* Cs3Rb2AuBiSb (R3m): PET-OMAD-S (machine-learned potential) heat of formation -0.4 eV per atom
* RuCo3GeSi3 (R3): PBEsol heat of formation -0.6 eV per atom
* VSTe (P2/m): HSE06 (remark: doubtful: it includes the strain energy of another functional's geometry) heat of formation -0.8 eV per atom
* C7H6N2S8 (C2): rVV10 heat of formation 0.1 eV per atom
* V5Ge (Cmmm): SCAN (remark: doubtful: it includes the strain energy of another functional's geometry) heat of formation -0.2 eV per atom
* CoPd2 (Immm): SevenNet-0 (machine-learned potential) heat of formation 0.1 eV per atom
* TiTaMoCo (F-43m): HSE06 heat of formation -0.1 eV per atom
* Sr2GaSiP (P2_1/m): HSE06 (remark: doubtful: it includes the strain energy of another functional's geometry) heat of formation -0.7 eV per atom
* Fe2Ir (Cmcm): MACE-MPA-0 (machine-learned potential) (remark: not the ground state) heat of formation 0.0 eV per atom
* ZrPdAuPb (F-43m): TM heat of formation -0.4 eV per atom
* calcium dioxide (CaO2) (C2/c): RPA@r²SCAN heat of formation -2.2 eV per atom; vs measured: CaO2 (I4/mmm): formation enthalpy -157.5 kcal/mol
* V5CuC2 (Immm): PET-MAD-S 1.6 (machine-learned potential) heat of formation -0.4 eV per atom
* ScBN2 (P3m1): RPA@r²SCAN (remark: doubtful: it includes the strain energy of another functional's geometry) heat of formation -0.7 eV per atom
* ordered Ba0.5Ca0.5Se0.5Te0.5 (Cm): HSE06 heat of formation -2.0 eV per atom
* Si3As4 (P-43m): PBEsol heat of formation 0.0 eV per atom
* Co5Al3 (Cmmm): SevenNet-l3i5 (machine-learned potential) heat of formation -0.4 eV per atom